DFT results

Q: What does DFT-r2SCAN give for orthorhombic strontium plutonium oxide (Sr2PuO4) in Pbam?
A: The formation energy is -3.27 eV/atom.

Task: estimate the r²SCAN+U result for monoclinic magnesium titanium oxide (MgTi11O20) in Pm.
Answer: formation energy -3.23 eV/atom

Task: estimate the DFT-r2SCAN result for monoclinic intermetallic Ca2Mg3Zn4 in C2/m.
Answer: unscreened plasma energy of free electrons 5.14 eV, least unscreened plasma energy over polarisations 4.60 eV, lowest plasmon 11.08 eV, plasmonic quality −ε1/ε2 at 633 nm 1.4, sunlight absorbed by an opaque piece 22 % and daylight through a 10 nm film 31 %

Task: estimate the DFT-r2SCAN result for orthorhombic strontium plutonium oxide (SrPuO3) in Pnma.
Answer: nearest neighbours (Pu–O) 2.23 Å and nearest neighbours (Sr–O) 2.51 Å

Task: estimate the DFT-r2SCAN result for orthorhombic yttrium palladium nitride (Y3PdN) in Cmcm.
Answer: formation energy -1.08 eV/atom

Task: estimate the DFT-r2SCAN result for monoclinic AsO5PuRb in C2/c.
Answer: nearest neighbours (As–O) 1.69 Å, nearest neighbours (Pu–O) 2.08 Å and nearest neighbours (Rb–O) 2.74 Å

Task: estimate the r²SCAN+rVV10 result for monoclinic NaPo2Sb in C2/c.
Answer: nearest neighbours (Sb–Po) 2.93 Å and nearest neighbours (Na–Po) 3.21 Å

Task: estimate the DFT-r2SCAN result for ruthenium-99 Mössbauer spectra of tetragonal intermetallic Mg2Ni2RuZn5 in P4/mbm.
Answer: isomer shift against Ru metal (Ru) -0.65 mm/s, quadrupole coupling (Ru) 0.31 mm/s, field gradient Vzz (Ru) 3.96 ×10²¹ V/m² and field gradient's asymmetry (Ru) 0.00

Task: estimate the r²SCAN+rVV10 result for monoclinic Cs2Se3Si in C2/m.
Answer: hole mass (along b) 2.5 m_e, hole mass (at 11° from a) 2.9 m_e and hole mass (at 11° from the normal to the ab plane) 3.7 m_e

Task: estimate the DFT-r2SCAN result for LaPt10Bi in Pmmm.
Answer: permittivity at 633 nm (ε1) -6.3 and permittivity at 633 nm (ε2) 26

Task: estimate the DFT-r2SCAN result for rhombohedral Nb3O24P6Rh in R3.
Answer: electrons per atom (filled shells, Rh 4d) 7.2, band centre from the valence band top (filled shells, Rh 4d) -1.74 eV, electrons per atom (filled shells, Nb 4d) 2.5, band centre from the valence band top (filled shells, Nb 4d) -6.08 eV, electrons per atom (filled shells, P 3p) 1.0 and band centre from the valence band top (filled shells, P 3p) -6.63 eV

Task: estimate the DFT-r2SCAN result for hexagonal intermetallic BaAuIn in P-62m.
Answer: quadrupole coupling size (In) 60.1 MHz and highest NQR line (In) 10.0 MHz

Task: estimate the DFT-r2SCAN result for LaAu4Si2 in Cmmm.
Answer: electrons per atom (filled shells, La 5d) 2.3, band centre from the Fermi level (filled shells, La 5d) -3.15 eV, electrons per atom (filled shells, La 4f) 0.2, band centre from the Fermi level (filled shells, La 4f) -2.49 eV, electrons per atom (filled shells, Au 5d) 9.6 and band centre from the Fermi level (filled shells, Au 5d) -5.08 eV

Q: What does DFT-r2SCAN give for hexagonal yttrium iridium gallium silicide (Y3IrGa3Si2) in P-62m?
A: The volume is 19.2 Å³/atom.

Task: estimate the r²SCAN+rVV10 result for triclinic C26H34Cl4NOPPd in P1.
Answer: mean Bader basin volume (N) 11.3 Å³, mean Bader basin volume (H) 6.6 Å³, mean Bader basin volume (Pd) 19.3 Å³, mean Bader basin volume (C) 9.9 Å³, mean Bader basin volume (P) 13.1 Å³ and mean Bader basin volume (O) 14.2 Å³

Task: estimate the DFT-r2SCAN result for rhombohedral intermetallic TiTa3Fe8 in R3m.
Answer: electrons per atom (filled shells, Ti 3d) 2.9, band centre from the Fermi level (filled shells, Ti 3d) -2.19 eV, electrons per atom (filled shells, Ta 5d) 4.1, band centre from the Fermi level (filled shells, Ta 5d) -2.66 eV, electrons per atom (filled shells, Fe 3d) 6.7 and band centre from the Fermi level (filled shells, Fe 3d) -2.77 eV